According to r2SCAN+rVV10, triclinic C<sub>13</sub>H<sub>15</sub>F<sub>5</sub>OZn (P-1) has an electron m* at 5° relative to the a axis of 5.2 m₀, an electron effective mass m* along a direction tilted 14° from the reciprocal axis b* of 8.6 m₀ and an electron effective mass at 12° from the normal to the ab plane of 33 m₀.

According to DFT-r2SCAN, tetragonal KBS<sub>2</sub>O<sub>8</sub> (P4/ncc) has a m<sub>n</sub>* parallel to the (001) plane of 0.61 m₀ and a m<sub>e</sub>* along c of 0.59 m₀.

At the r2SCAN+rVV10 level, rhombohedral EuNa<sub>3</sub>Br<sub>6</sub> (R3) shows a m<sub>n</sub>* parallel to the (001) plane of 9.8 m₀ and a m<sub>e</sub>* along c of 20 m₀.

According to r2SCAN+U+rVV10, AgFeCl3 (C2/m) has an electron m* at 22° relative to [101] of 1.3 m₀ and an electron effective mass m<sub>e</sub>* along the b direction of 3.2 m₀.

According to DFT-r2SCAN, monoclinic La<sub>5</sub>O<sub>10</sub>Se<sub>2</sub>Cl<sub>3</sub> (C2/m) has an electron effective mass m<sub>e</sub>* along the b direction of 1.5 m₀, an electron m* at 10° relative to [101] of 5.8 m₀ and an electron m* at 25° relative to [10−1] of 8.5 m₀.

According to DFT-r2SCAN, monoclinic Sr<sub>2</sub>LiAtO<sub>6</sub> (C2/m) has an electron effective mass m<sub>e</sub>* along the b direction of 0.66 m₀, an electron eff. mass (5° off the (100) normal) of 0.88 m₀ and an electron m* at 5° relative to the c axis of 0.99 m₀.

At the r2SCAN+U level, orthorhombic CoCu<sub>2</sub>HoRa<sub>2</sub>O<sub>7</sub> (Pmmm) shows an electron effective mass m<sub>e</sub>* along the b direction of 0.26 m₀, an electron effective mass along a of 1.9 m₀ and a m<sub>e</sub>* along c of 9.0 m₀.

According to DFT-r2SCAN, trigonal KAsTeO<sub>6</sub> (P312) has a m<sub>n</sub>* parallel to the (001) plane of 0.45 m₀ and a m<sub>e</sub>* along c of 1.1 m₀.

At the r2SCAN+rVV10 level, monoclinic C<sub>10</sub>H<sub>11</sub>N<sub>3</sub>O<sub>2</sub>S (Cc) shows an electron m* at 9° relative to the c axis of 3.0 m₀, an electron effective mass m<sub>e</sub>* along the b direction of 4.2 m₀ and an electron eff. mass (9° off the (100) normal) of 9.3 m₀.

At the DFT-r2SCAN level, monoclinic HgCuPO<sub>4</sub> (C2/m) shows an electron effective mass m<sub>e</sub>* along the b direction of 3.3 m₀, an electron m* at 5° relative to the a axis of 3.7 m₀ and an electron effective mass at 5° from the normal to the ab plane of 40 m₀.

According to DFT-r2SCAN, rhombohedral ZnMg<sub>3</sub>O<sub>4</sub> (R-3m) has a m<sub>n</sub>* parallel to the (001) plane of 0.36 m₀ and a m<sub>e</sub>* along c of 0.42 m₀.

According to r2SCAN+rVV10, triclinic Cu<sub>2</sub>BaSb<sub>2</sub>Se<sub>6</sub> (P-1) has an electron m* at 9° relative to the a axis of 0.17 m₀, an electron m* at 8° relative to the c axis of 0.48 m₀ and an electron effective mass m* along a direction tilted 2° from the reciprocal axis b* of 2.6 m₀.

According to DFT-r2SCAN, La2MgH8 (Immm) has a m<sub>e</sub>* along c of 0.38 m₀, an electron effective mass m<sub>e</sub>* along the b direction of 0.67 m₀ and an electron effective mass along a of 0.69 m₀.

According to r2SCAN+rVV10, orthorhombic NpBaS<sub>3</sub> (Pnma) has a m<sub>e</sub>* along c of 2.0 m₀, an electron effective mass m<sub>e</sub>* along the b direction of 2.1 m₀ and an electron effective mass along a of 2.3 m₀.

According to r2SCAN+rVV10, monoclinic YPm<sub>2</sub>Li<sub>3</sub>Te<sub>6</sub> (C2/m) has an electron effective mass along a of 0.37 m₀, an electron effective mass m<sub>e</sub>* along the b direction of 0.37 m₀ and an effective mass of electrons along the ab-plane normal of 0.46 m₀.

At the DFT-r2SCAN level, orthorhombic AuGd<sub>4</sub>LiO<sub>8</sub> (Cmmm) shows a m<sub>e</sub>* along c of 0.96 m₀ and an electron effective mass along a of 0.96 m₀.

At the r2SCAN+rVV10 level, monoclinic NH<sub>4</sub>OCl (P2<sub>1</sub>/c) shows an electron m* at 6° relative to the c axis of 0.58 m₀, an electron effective mass m<sub>e</sub>* along the b direction of 0.77 m₀ and an electron eff. mass (6° off the (100) normal) of 0.99 m₀.

At the r2SCAN+U level, monoclinic VCa<sub>4</sub>F<sub>10</sub> (C2/m) shows an electron effective mass m<sub>e</sub>* along the b direction of 2.1 m₀.

At the DFT-r2SCAN level, rhombohedral IrPaLi<sub>2</sub>O<sub>6</sub> (R-3) shows a m<sub>n</sub>* parallel to the (001) plane of 6.3 m₀ and a m<sub>e</sub>* along c of 7.0 m₀.

At the DFT-r2SCAN level, orthorhombic Zn<sub>4</sub>PbSiTeO<sub>10</sub> (Pnma) shows an electron effective mass along a of 0.61 m₀ and a m<sub>e</sub>* along c of 0.66 m₀.

At the DFT-r2SCAN level, rhombohedral CaIrB<sub>2</sub>O<sub>6</sub> (R-3) shows a m<sub>n</sub>* parallel to the (001) plane of 6.8 m₀ and a m<sub>e</sub>* along c of 13 m₀.

At the r2SCAN+rVV10 level, monoclinic Ac<sub>2</sub>PmCs<sub>3</sub>Te<sub>6</sub> (C2/m) shows an electron effective mass m<sub>e</sub>* along the b direction of 0.45 m₀, an electron m* at 4° relative to the a axis of 0.46 m₀ and an electron effective mass at 4° from the normal to the ab plane of 0.63 m₀.

According to r2SCAN+rVV10, orthorhombic RbCs<sub>2</sub>OCl (Cmcm) has a m<sub>e</sub>* along c of 0.39 m₀, an electron effective mass m<sub>e</sub>* along the b direction of 0.46 m₀ and an electron effective mass along a of 0.47 m₀.

At the DFT-r2SCAN level, K2AgF3 (Immm) shows an electron effective mass along a of 0.55 m₀, an electron effective mass m<sub>e</sub>* along the b direction of 0.60 m₀ and a m<sub>e</sub>* along c of 0.66 m₀.

According to r2SCAN+rVV10, monoclinic SnCaBa<sub>2</sub>S<sub>4</sub> (P2/m) has an electron effective mass m<sub>e</sub>* along the b direction of 0.40 m₀, an electron m* at 2° relative to [101] of 0.43 m₀ and an electron m* at 3° relative to [10−1] of 0.75 m₀.

According to r2SCAN+U+rVV10, tetragonal AuNiRb<sub>2</sub>Br<sub>6</sub> (I4/mmm) has a m<sub>n</sub>* parallel to the (001) plane of 1.2 m₀ and a m<sub>e</sub>* along c of 2.4 m₀.

According to r2SCAN+U, high-temperature tetragonal NiLa<sub>2</sub>O<sub>4</sub> has a m<sub>n</sub>* parallel to the (001) plane of 0.52 m₀ and a m<sub>e</sub>* along c of 0.79 m₀.

At the DFT-r2SCAN level, monoclinic ZnAg<sub>3</sub>F<sub>8</sub> (Cm) shows an electron effective mass m<sub>e</sub>* along the b direction of 6.4 m₀, an electron effective mass at 15° from the normal to the ab plane of 10 m₀ and an electron m* at 15° relative to the a axis of 39 m₀.

According to DFT-r2SCAN, HgLiO4P (P-421m, no. 113) has a m<sub>n</sub>* parallel to the (001) plane of 0.35 m₀ and a m<sub>e</sub>* along c of 0.76 m₀.

At the r2SCAN+rVV10 level, monoclinic PuAg<sub>2</sub>K<sub>2</sub>Te<sub>4</sub> (C2/m) shows an electron m* at 4° relative to the a axis of 2.2 m₀, an electron effective mass m<sub>e</sub>* along the b direction of 6.3 m₀ and an electron effective mass at 4° from the normal to the ab plane of 14 m₀.

At the DFT-r2SCAN level, Sr6N3HCl2 (P-3m1) shows a m<sub>n</sub>* parallel to the (001) plane of 0.70 m₀ and a m<sub>e</sub>* along c of 1.3 m₀.

According to DFT-r2SCAN, monoclinic CuSrF<sub>5</sub> (C2/c) has a m<sub>e</sub>* along c of 1.4 m₀ and an electron effective mass m<sub>e</sub>* along the b direction of 13 m₀.